Computed values

Formula; Space group; Method; Result
Au2TeSe; Cm; r²SCAN+rVV10; "stiffness matrix element C44 23.2 GPa; stiffness matrix element C55 19.4 GPa; stiffness matrix element C66 3.1 GPa; stiffness matrix element C15 -18.1 GPa; stiffness matrix element C25 9.9 GPa; stiffness matrix element C35 -3.5 GPa"
tetragonal ZnNiLaN; No. 129; r²SCAN; "small-sphere absorption in water over the 400–700 nm range 23 μm²/μm³; small-sphere absorption in water over the 700–1350 nm range 6.5 μm²/μm³"
Ni3CoTe8; C2/m; r²SCAN+rVV10; "intensity reflection coefficient at 450 nm 55 %; intensity reflection coefficient at 550 nm 61 %; intensity reflection coefficient at 633 nm 63 %; intensity reflection coefficient at 650 nm 63 %"
C4H10N16O8; P-1; r²SCAN+rVV10; "shear modulus of elasticity 8.7 GPa; Young's modulus E 23.1 GPa; Poisson ratio 0.33; density 1.94 g/cm³; bulk modulus under hydrostatic loading 19.4 GPa; A_U 7.1"
NaTlIn2I4; P2/m; r²SCAN+rVV10 shifted to the HSE06 gap; "refractive index for 589 nm light polarised parallel to the b-axis 2.69; RI at 589 nm (35° from the c axis) 2.72; refractive index at 589 nm for light polarized at 54° to a 2.73"
monoclinic BaSrC₂O₆; No. 15; r²SCAN; "bulk modulus divided by modulus of rigidity 2.43; compressional wave velocity 4.90 km s⁻¹; shear-wave speed c_s 2.52 km s⁻¹; average acoustic velocity 2.83 km s⁻¹; θ_Debye 345 K; minimum lattice thermal conductivity 0.93 W/(m·K)"
monoclinic PaBeRbSe₄; No. 11; r²SCAN+rVV10; "first-neighbor distance r(Be–Se) 2.20 Å; first-neighbor distance r(Pa–Se) 2.74 Å; first-neighbor distance r(Rb–Se) 3.30 Å"
CuNiF4; P21/c; r²SCAN+U shifted to the HSE06 gap; "n(0) 1.55; high-frequency relative permittivity 2.41; index of refraction at 589 nm 1.57; birefringence Δn at long wavelengths 0.036; birefringence at a wavelength of 589 nm 0.039; Abbe coefficient 54"
La2Pd3Ga9; C2/c; r²SCAN; V/N 18.1 Å³ per atom
monoclinic MoPmBa₂O₆; No. 12; r²SCAN+U; energy separation to the next valence band of the same spin 1.66 eV
orthorhombic Au₃AgPd₂; No. 70; r²SCAN; "V_zz(Ag) -0.48 ×10²¹ V/m²; EFG asymmetry parameter η at the Ag site 0.55"
tetragonal Zn₄Au₂Ni; No. 139; r²SCAN; "first-neighbor distance r(Ni–Zn) 2.45 Å; first-neighbor distance r(Au–Zn) 2.68 Å"